Calculated properties

According to DD-r2SCAN, Si on Hf's site next to Sn on Hf's site in monoclinic HfO2 (space group P21/c) (in its lowest form at each charge) (remark: the supercell may bias an open shell's anisotropy; not checked against measurements) has a slope of the formation energy with tensile biaxial strain in the (001) plane (charge +1, Fermi level at the valence band top) of 141 meV/% and a slope of the formation energy with tensile strain under uniaxial stress along [100] (charge +1, Fermi level at the valence band top) of 56 meV/%.